Calculated properties

Within HSE, NaPS$_{3}$ (space group P2$_{1}$/m) is found to have a lattice constant a of 6.884 Å, a lattice constant b of 8.034 Å and a lattice constant c of 9.145 Å.
Within r²SCAN, a neutral Ga vacancy ($\mathrm{V_{Ga}}$) (next to 3 As and 1 Sb) in In$_{2}$Ga$_{4}$As$_{5}$Sb (space group C2) (24-atom cell, from the pure elements) is found to have a defect formation energy of 2.8 eV.
Al substituting for Si (next to 6 Mo, 3 Si and 1 Ti) in Ti2Mo4Si5 (space group C2/c) (1 in 20) was studied in GGA-PBEsol (remark: doubtful: it relaxed to a cell whose proportions differ from the given one's by over 8%), where its substitution energy equals 0.6 eV.
Within GGA-PBEsol, the (10-10) surface of Ti3MoRh2 (space group P-3m1) (3.8 Å film) is found to have a work function of 4.0 eV.
Within r2SCAN+D3(BJ)-ATM, N on the O site ($\mathrm{N_{O}}$) (1-fold site) in BaH$_{5}$O$_{3}$Br (space group P4/nmm) (1 in 12) (remark: doubtful: the result may have an error that comes from the set-up or the analysis) is found to have a largest spin moment on one atom of 0.297 μB.
Within r²SCAN, a neutral Si vacancy ($\mathrm{V_{Si}}$) in Hf$_{2}$NiSi$_{2}$ (space group P4/mbm) (30-atom cell, from the pure elements) is found to have a defect formation energy of 2.6 eV.
Ag$_{2}$SiSe$_{3}$ (space group Cmc2$_{1}$) was studied in revTPSS, where its hole mass (harmonic mean over directions) equals 0.692 m_e.
Rb2CaZn2Se4 (space group C2/m) was studied in r2SCAN+D4, where its volume equals 28 Å³ per atom.